DFT results

Formula & Space group & Functional & Magnetic moment per atom [μB per atom] \\
\hline
Co3Ir4 & I4/mmm & SOGGA & 0.63 \\
Co5Pd4Ni & P3m1 & DFT (LDA) & 1.07 \\